{"compound": "orthorhombic TaNbAs₂", "space_group": "Imm2, #44", "method": "PBEsol+DMFT", "largest persistent d-electron local moment in the paramagnet [μB]": 0.065, "largest instantaneous d-electron local moment [μB]": 1.727}